dangling bond on an N atom bonded to two Si and one Ga, near Si3N4/polar-Al0.25Ga0.75N interfaces, 1.5 Å into the amorphous Si3N4 from interface 1, the metal face, (0001), of Al0.25Ga0.75N against Si3N4, total charge 0, reaction: N• + H2 → N-H + H
functional: LC-ωPBE
remark: one path at one site in one model; the bonds that change differ from those named; the released atom ends up bonded, not free; not checked against measurements
relative energy of the final state (zero: separated neutral dangling bond and H2 gas molecule): -1.57 eV
reaction energy from isolated reactants to isolated products: -0.62 eV